Simulation summary

formula & system & theory & remark & C_Q(⁷¹Ga) [MHz] \\
\hline
non-crystalline Ga-Zn oxide of metal composition Ga:Zn = 2:1 & Ga atom (bonded to 4 O at 1.82 to 1.86 Å) (the 4th highest in coupling of 4 such), quenched structure 8, no defects & LAK on r2SCAN geometries & such values missed their lab check; a learned potential made the glass & -14.7 \\